{"compound": "RbCe₂Cl₆", "space_group": "C2/c, monoclinic", "method": "HSE06 hybrid DFT", "calculated energy gap [eV]": 0.92}
{"compound": "La4MgZn2Ga", "space_group": "R-3m", "method": "r2SCAN meta-GGA", "calculated energy gap [eV]": 0.00}